First-principles data

Calculations on a neutral Si-on-Ti antisite (site 2 of 4) in Ti4RuNi3Si4 in Pm (24-atom cell, from the pure elements) with r²SCAN yield a defect formation energy of 2.65 eV.